Computed values

crystal  space group  system  theory  remark  ω_max(Γ) [cm-1]
Mo3Si4V  Pmmm, No. 47  -  PET-OMat-S (machine-learned potential)  without LO-TO splitting  396
Al2GaInP4  I-4, No. 82  -  r²SCAN  without LO-TO splitting  448
Be2Li3NaS4  Cm, No. 8  pressurized to 4 GPa  HSE  without LO-TO splitting  643
Ga3Al2Bi3Sb2  C2  +2.4% biaxial strain in the (001) plane, other dimensions held  SevenNet-l3i5 (machine-learned potential)  without LO-TO splitting  215
BiNY2  P4/nmm, No. 129  -  HSE  without LO-TO splitting  509
AsGaInP  P-4m2, No. 115  -1.5% uniaxial deformation along [001]  GGA-PBEsol  without LO-TO splitting  339
Al2Co2Ge  P-3m1, No. 164  -  HSE  without LO-TO splitting  381
NbS2Se2Sn  P-6m2, No. 187  pressurized to 1 GPa  r2SCAN+D3(BJ)  without LO-TO splitting  372
GaOSe2Y  P4/nmm, No. 129  -  DFT-LDA  without LO-TO splitting  527
As2In4PSb  I-4, No. 82  -1% (001) biaxial strain  GGA-PBEsol  without LO-TO splitting  298
MgO3Sn  P21/m, No. 11  -1.6% uniaxial deformation along [010]  BEEF-vdW  without LO-TO splitting  680
InGa3As4  Pmm2  +1% biaxial strain in the (010) plane, other dimensions held  GGA-PBEsol  without LO-TO splitting  254